Calculated properties

Within RPBE//rev-vdW-DF2, the reaction Ru(EtCp)2* → Ru(cyclo[C(CHCH3)CHCHCHCH])(EtCp)* + H* on Ru(0001) precovered with 5.0 H per nm² (cell cross-section 1.59 nm^2) (remark: the search may have missed a lower arrangement of the layer; any barrier to entering the layer is left out) is found to have a transition-state energy referenced to the vapour-phase reactant of 1.41 eV.
gaseous CoF(CO)⁺ (quartet, cation of: carbonylfluorocobalt) was studied in ωB97X-D3(BJ), where its zero-point vibrational energy equals 0.263 eV, its lowest normal-mode frequency (harmonic) equals 87 cm⁻¹ and its maximum harmonic wavenumber ν̃_max equals 2384 cm⁻¹.
Within ωB97X-D3(BJ), the gas-phase reaction Ru(C2H5)Cp(CO)2 + cyclo[OSiH2OSiH2] → Ru(OSiH2OSiH2CH2CH3)Cp(CO)2 (second reactant: a molecular model of a siloxane ring of two Si; surface modeled: silica) is found to have an internuclear distance R(Ru-C) of the ruptured bond in the reaction product of 4.25 angstrom, a Mayer bond order of the broken Ru-C bond in the product of 0.00, a new Ru–O bond length in the product of 2.06 angstrom, a MBO of the newly formed Ru–O bond in the product of 0.63, a new Si–C bond length in the product of 1.87 angstrom and a MBO of the newly formed Si–C bond in the product of 1.07.
Within RPBE//rev-vdW-DF2, an adlayer of dmap on Ni/Si-terminated NiSi(111) (1.54 nm² cell, dmap: 1-dimethylamino-2-propoxide) (remark: not checked against measurements; the surface itself rearranges; a forced packing, past saturation) is found to have a ΔEf per adsorbate at θ = 5.2 nm⁻² (ref. CH4(g), H2O(g), NH3(g), H2(g)) of 7.79 eV.
Within harmonic transition-state theory on optB88-vdW//rev-vdW-DF2, the reaction SiH3OC(CH3)(CHC(CH3)(O))* → SiH2OC(CH3)(CHC(CH3)(O))* + H* on Si-terminated MnP-type RhSi(011) (axes b < a < c) (remark: the same calculation in rev-vdW-DF2 missed its lab check on barriers; a lower, chelated state may have been missed; the saddle is mainly another motion than the bond's breaking) is found to have a log10 k_fwd (s⁻¹) at 200 °C of 12.1, a log10 k_fwd (s⁻¹) at 300 °C of 12.2 and a log10 k_fwd (s⁻¹) at 400 °C of 12.3.
Within r2SCAN-D4//PBE0-D3(BJ), the gas-phase reaction SiMe2(OMe)2 + H2O → SiMe(OH)(OMe)2 + CH4 (remark: not checked against measurements; the barrier from the reactants' complex may be much higher) is found to have a HTS − ΣH(separated reactants) at 298 K, one step of 153.7 kJ/mol.
Within PBEsol, Pd diffusion in bulk fcc Au (remark: the same calculation in r2SCAN missed its lab check) is found to have an Arrhenius activation energy for diffusion, including any point-defect formation term of 1.75 eV.
Within ωB97M-V//ωB97X-D3(BJ), the gas-phase dissociation CuH(hfac)⁺ (rearranged) → CuH + hfac⁺ (rearranged) (hfac: hexafluoroacetylacetonato) (remark: not checked against measurements) is found to have a ΔE of dissociation at 0 K of 5.55 eV.